Simulation summary

Q: What does r2SCAN ΔSCF on r2SCAN+rVV10 geometries give for a surface O atom (bonded to 3 Zn, and to Al of the adsorbate; 1.6 Å below the adsorbate-free surface's top heavy atom) beside reacted AlEt3 (split into C4H10Al (on O) and C2H5 (on Ga)) on bare a-InGaZnO₄ surface (coverage 0.86 per nm²) (remark: its lab check passed, but had no case like this; one small patch, and a learned potential made the glass; other products may be lower)?
A: The O 1s XPS binding energy referred to the vacuum level of the surface before adsorption and calibrated to a single measured peak is 536.84 eV, the O 1s chemical shift referenced to the substrate's own O 1s line is 0.80 eV, the initial-state term of ΔEB(O 1s) relative to the substrate line is 0.57 eV and the O 1s XPS shift due to final-state effects, measured from the substrate's own peak is 0.23 eV.

Q: What does r²SCAN give for a Ga atom (bonded to 5 O; to 4 O without the defect; 3.88 Å from the defect) at interstitial H (charge -1; as a hydroxyl; nearest metals In at 2.4 Å, In at 2.5 Å, In at 2.5 Å, In at 2.6 Å and In at 3.1 Å) in amorphous In-Ga-Zn-O (In:Ga:Zn = 10:1:1) (remark: not checked against measurements; a learned potential made the glass; it may ionize in a larger cell; metals trap two of the electrons, and in HSE06 such forms are almost never as stable as charge +1; includes a lasting rearrangement of the glass; without the cell's charged background, about 0.2 eV higher per unit of positive charge; with the core hole its sign may differ)?
A: The ΔEB(Ga 1s, initial state) with respect to the pristine-film Ga average is -0.01 eV and the Ga 1s binding energy shift in the initial-state approximation, relative to the same atom without the defect is 0.21 eV.

Q: What does HISS give for O-site N in amorphous In-Ga mixed oxide ([In]:[Ga] = 1:2) (at an O site originally bonded to Ga at 1.90 Å, Ga at 1.90 Å, Ga at 1.97 Å, In at 2.54 Å) (remark: a learned potential made the glass; not checked against measurements, and a related check on crystals missed; one site in one model)?
A: The V_O filling energy per ½N₂ (charge 0 vacant, -1 occupied, εF at the CBM, negative if energy is released) is -2.48 eV and the V_O filling energy per ½N₂ (charge +2 vacant, -1 occupied, εF at the CBM, negative if energy is released) is -3.29 eV.

Q: What does r2SCAN+rVV10 give for antipolar orthorhombic (Pbca) Hf₀.₅Zr₀.₅O₂ with Al on 6.25% of cation sites, compensating vacancies on 1.56% and uncompensated vacancies on 3.12% of O sites (stress-free, one quasi-random Hf15Zr15Al2O61 cell)?
A: The effective CN of Al is 4.9, the mean bond distance of Al to its bonded neighbours is 1.903 Å, the effective CN of Hf is 6.7, the mean bond distance of Hf to its bonded neighbours is 2.126 Å, the effective CN of Zr is 6.2 and the mean bond distance of Zr to its bonded neighbours is 2.139 Å.

Task: estimate the r²SCAN result for P substituting for C paired with a Si vacancy (P_C–V_Si) in 4H-CSi (on the hexagonal site of Si and the quasi-cubic site of C, net spin 1 μB at charge 0 and 0 μB at charge -1) (remark: the same atoms are lower as another defect; the spin is unsure; it has rearranged away from the named sites).
Answer: ΔQ in the one-dimensional configuration coordinate diagram (0/-1) 6.81 amu^½ Å and largest atomic displacement between the 0 and -1 charge states 0.99 Å

Task: estimate the r2SCAN+rVV10 result for silicon-alloyed rutile TiO₂ containing 1 Si in place of Ti per 8 formula units ((001) film at +2% biaxial strain, space group C2, the ideal rutile cell's axes a ≤ b) (remark: not checked against measurements).
Answer: unit cell parameter a 4.630 Å, cell length b 4.630 Å, c-axis length 2.891 Å, cell volume per formula unit 30.99 Å³ and max. cell-angle deviation from 90° 0.2 °

Task: estimate the RPBE ΔSCF on r2SCAN+rVV10 geometries result for a W atom (bonded to 6 F, and to Ni of the surface) of intact adsorbed WF6 on clean NiAl(110) slab (coverage 1.08 per nm²) (remark: not checked against measurements; partly dissociated, with a bond stretched by over 18%; may be in another magnetic state; at best metastable, as a reacted form is lower; less sure for a transition metal in a compound).
Answer: W 4f7/2 binding energy shift relative to W bonded to 6 F in gas-phase WF₆, with the work function of the adsorbate-free surface added -6.83 eV

Task: estimate the r2SCAN+rVV10 result for trimethoxy(phenyl)silane adsorbed on clean (111) facet of Cu (1.48 nm² cell).
Answer: adsorption energy for molecular (undissociated) adsorption, negative if favourable -1.53 eV

Task: estimate the r2SCAN-D4//ωB97X-D3(BJ) result for the gas-phase dissociative ionization e⁻ + SbCl2(OEt) → SbCl2 + OEt⁺ (rearranged) + 2 e⁻ (remark: not checked against measurements).
Answer: Eth (thermochemical, 0 K) 9.36 eV

Task: estimate the RPBE ΔSCF on r2SCAN+rVV10 geometries result for a Si atom (in SiH; bonded to H, and to 4 Mo of the surface) of the adsorbed product of the step SiH2* → SiH* + H* (earlier: SiH4 dissociates at its bond to H, then the fragment gives H to the face) on uncovered (110) face of molybdenum (coverage 0.89 per nm²) (remark: its lab check passed, but had no case like this; the product may have lower forms).
Answer: silicon 2p3/2 electron binding energy below the Fermi level after calibration against a single experimental peak 98.67 eV

Q: What does PBEsol ΔSCF on r2SCAN+rVV10 geometries give for an Ir atom (bonded to 9 C) of gaseous (1,5-cyclooctadiene)(ethylcyclopentadienyl)iridium (Ir(EtCp)(cod)) (isolated molecule) (remark: its lab check passed, but lacked some of these elements; its calibration, in a metal, may not carry over; less sure for a transition metal in a compound)?
A: The Ir 4f7/2 CEBE (vs. vacuum, calibrated to one measured line) is 66.44 eV.

Task: estimate the r2SCAN+rVV10 result for Cl on Se's site in GeAsSe (space group Pnna).
Answer: number of unpaired electrons in the +1 charge state 0.0, number of unpaired electrons in the 0 charge state 1, number of unpaired electrons in the -1 charge state 0.0 and local magnetic moment on the Cl atom in charge state 0, within its PAW sphere 0.10 Bohr magnetons

Q: What does LAK give for orthorhombic AuBa (space group Pnma, orthorhombic) (r2SCAN structure, axes b < c < a)?
A: The ballistic conductance per unit area across the (001) plane is 0.266 ×10¹⁵ S/m², the ballistic conductance per unit area across the (100) plane is 0.246 ×10¹⁵ S/m², the ballistic conductance per unit area across the (010) plane is 0.319 ×10¹⁵ S/m², the ballistic conductance per unit area across the (110) plane is 0.303 ×10¹⁵ S/m², the ballistic conductance per unit area across the (101) plane is 0.266 ×10¹⁵ S/m² and the ballistic conductance per unit area across the (011) plane is 0.295 ×10¹⁵ S/m².

Q: What does r2SCAN-D4//ωB97X-D3(BJ) give for Cl atom elimination from RhCl(CO)₃ upon gas-phase electron capture to leave the Rh(CO)₃⁻ anion (remark: not checked against measurements)?
A: The Eth (thermochemical, 0 K) is 1.12 eV.

Q: What does r2SCAN ΔSCF on r2SCAN+rVV10 geometries give for a C atom (bonded to 3 H and O; one of 4 alike) of intact adsorbed Ti(OMe)4 on amorphous SiO2 with 4.1 OH per nm² (coverage 0.69 per nm²) (remark: not checked against measurements; one small patch, and a learned potential made the glass; the surface is metastable, as it has a lower form)?
A: The core-level C 1s binding-energy shift (relative to C bonded to 3 H and O in gaseous Ti(OMe)4) is 0.16 eV, the initial-state part of the C 1s shift (relative to C bonded to 3 H and O in gaseous Ti(OMe)4) is 0.78 eV and the final-state (screening) part of the C 1s shift (relative to C bonded to 3 H and O in gaseous Ti(OMe)4) is -0.62 eV.

Task: estimate the r2SCAN ΔSCF on r2SCAN+rVV10 geometries result for a surface O atom (bonded to 3 Ti, and to Hf of the adsorbate; 0.5 Å below the adsorbate-free surface's top heavy atom) beside the adsorbed product of the step HfCl4 → HfCl3* + Cl* on clean anatase TiO₂(101) surface (coverage 0.86 per nm²) (remark: its lab check passed, but had no case like this; the product may have lower forms).
Answer: O 1s XPS binding energy referred to the vacuum level of the surface before adsorption and calibrated to a single measured peak 536.04 eV, O 1s chemical shift referenced to the substrate's own O 1s line 0.46 eV, initial-state term of ΔEB(O 1s) relative to the substrate line 0.24 eV and O 1s XPS shift due to final-state effects, measured from the substrate's own peak 0.22 eV

Q: What does r2SCAN + Landauer transport give for Mg solute at the (10-12)[1-210] STGB in hcp Ru (substituting for Ru, 5.84 solute atoms per nm²) (remark: this method missed its lab check on pure metals' clean boundaries; may not be converged)?
A: The segregation-induced change in GB specific resistance is 0.352 fΩ m², the RA is 0.897 fΩ m², the 1 − T̄ (T̄ = mean electron transmission probability) is 61.0 % and the Landauer conductance per unit area is 0.6801 ×10¹⁵ S/m².

Task: estimate the HISS result for Br substituting for O (Br_O) in alpha-Al₂O₃ (net spin 0 μB at charge +1 and 1 μB at charge 0) (remark: one charge is never the lowest (negative U); one vibration describes it poorly; from an extrapolated curve; such values missed their lab check).
Answer: Huang–Rhys factor for lattice relaxation after the charge-state change +1 → 0, evaluated in charge state 0 74

Q: What does r2SCAN+rVV10 give for Pca2₁ Hf₀.₅Zr₀.₅O₂ with 6.25% Ca on cation sites, compensated by vacancies on 3.12% of O sites (stress-free, one quasi-random Hf15Zr15Ca2O62 cell, uniform polarization reversal with oxygen crossing the cation planes, through Pbcm) (remark: this method missed its lab check; real films switch at far lower fields)?
A: The forward intrinsic coercive field (maximum-slope estimate from the switching path) is 17.8 MV/cm and the intrinsic coercive field from max. dE/dP along the path, backward switching is 17.9 MV/cm.

Task: estimate the HSE06//r2SCAN+rVV10 result for the removal of one surface atom as MgF2(g) on MgO(100) slab with 5.7 HF per nm² adsorbed on its originally bare surface (1.41 nm² cell) (remark: not checked against measurements; a rebuilt layer, which a real surface needn't reach; an upper bound).
Answer: minimum removal energy over the sites sampled, any ligands coming from the surface 5.74 eV

Q: What does r2SCAN ΔSCF on r2SCAN+rVV10 geometries give for an N atom (in C9H24HfN3; bonded to 2 C and Hf; one of 3 alike) of the adsorbed product of the step Si-H* + Hf(NEtMe)4 → Si-Hf(NEtMe)3* + HNEtMe on H–Si(111) (one Si–H bond per top-layer atom) (coverage 0.87 per nm²) (remark: not checked against measurements; the product may have lower forms)?
A: The change in N 1s binding energy from its value for N bonded to 2 C and one Hf in tetrakis(ethylmethylamido)hafnium(IV) vapour is 0.21 eV, the initial-state component of the N 1s XPS chemical shift relative to nitrogen bonded to 2 C and Hf in gaseous tetrakis(ethylmethylamido)hafnium is 1.39 eV and the screening contribution to the N 1s binding energy shift with respect to N bound to 2 C and Hf in gaseous TEMAH is -1.18 eV.

Task: estimate the HSE06-D3//r2SCAN+rVV10 result for HCl adsorbed on chlorinated m-HfO₂(-111) (2.3 nm⁻² terminal Cl, 6.9 nm⁻² bridging Cl) (coverage 0.76 per nm², intact) (remark: not checked against measurements).
Answer: energy of adsorption, negative when adsorption is favorable -0.32 eV

Q: What does rev-vdW-DF2 give for RhF6 adsorbed on Al/Rh-terminated RhAl(110) (remark: some starts fell apart, so it may be short-lived)?
A: The shortest Rh–Al bond length between adsorbate and surface is 3.13 Å, the shortest F–Al bond length between adsorbate and surface is 1.77 Å and the d_max(Rh-F) within the adsorbate is 2.13 Å.

Q: What does r2SCAN ΔSCF on r2SCAN+rVV10 geometries give for a C atom (bonded to 3 H and C) of intact adsorbed Pt(MeCp)Me3 on Ir(111)-(2×2) with 0.25 ML of O in fcc sites (coverage 0.98 per nm²) (remark: its lab check passed, but had no case like this)?
A: The carbon 1s electron binding energy below the Fermi level after calibration against a single experimental peak is 285.11 eV.

Task: estimate the ωB97X-D3(BJ) result for gaseous SiMe(NHMe) (name: methyl(methylamido)silicon).
Answer: Hirshfeld charge q(Si) 0.18 e, methyl ligand charge (Hirshfeld) -0.13 e and Hirshfeld charge on the methylamido ligand -0.06 e

Q: What does r2SCAN with semicore states give for an O atom (bonded to 1 In and 2 Zn at 1.88 to 2.09 Å) in amorphous In-Ga-Zn-O (In:Ga:Zn = 2:1:1) (defect-free, quenched sample 3) (remark: such values missed their lab check; a learned potential made the glass)?
A: The ¹⁷O quadrupolar coupling constant C_Q is 4.10 MHz.

Q: What does r²SCAN give for O vacancy in amorphous In–Ga–Zn–O with a cation ratio In:Ga:Zn of 1:1:4 (mean over O sites bonded to 2 In + 1 Ga + 1 Zn) (remark: a learned potential made the glass; not checked against measurements)?
A: The energy relative to the average O site, charge +2 is 0.00 eV.

Q: What does r2SCAN+rVV10 give for the surface obtained by adsorbing 0.6 HF per nm² on the bare (111) face of bixbyite-structured In₂O₃ (1.78 nm² cell)?
A: The vacuum level shift relative to the unmodified surface, referenced to the electrostatic potential deep in the slab is -0.13 eV.

Q: What does r²SCAN give for P-doped 3C-SiC (F-43m, 4.5×10²⁰ cm⁻³, 0.926% of Si sites substituted) (periodic array of neutral dopants, at the undoped r2SCAN lattice) (remark: the same calculation in HSE06 missed its lab check)?
A: The SOC-induced change in the optical effective mass (undoped host, rigid-band approximation, same electron concentration) is 0.0 %.

Task: estimate the HISS result for a substitutional H on an O site in amorphous indium gallium oxide (In/Ga = 1/1) (remark: a learned potential made the glass; not checked against measurements; leaves out levels buried in the valence band; some of its traps are shallow in r2SCAN, and may ionise in a larger cell).
Answer: inter-site standard deviation of the occupied defect-state Kohn-Sham eigenvalue, charge -1 0.56 eV

Task: estimate the r²SCAN result for a Ga dangling bond (back-bonds to two As and one O) near Al₂O₃ on In₀.₅Ga₀.₅As(001) with a cation-terminated surface (0.5 Å into the In0.5Ga0.5As from interface 2, the lower cation-terminated (001) face of In0.5Ga0.5As against Al2O3, total charge 0, reaction: among the atoms of Ga• + HF, a step that breaks In-As, In-F, Al-O and O-H and forms Ga-F, In-H and Al-F) (remark: one path at one site in one model; a more direct path may be much lower; not checked against measurements).
Answer: transition-state energy relative to the isolated neutral dangling bond and gas-phase HF 0.08 eV

Task: estimate the r2SCAN on r2SCAN+rVV10 geometries result for a surface Co atom (bonded to 7 Si, and to S of the adsorbate; 0.3 Å below the adsorbate-free surface's top heavy atom) beside intact adsorbed MeSH on bare CoSi2(111), ending in a Si-Co-Si trilayer (coverage 0.91 per nm²).
Answer: Co Bader charge (ground state) -0.64 e and Bader atomic charge q(Co) in the core-hole final state, hole charge counted -0.44 e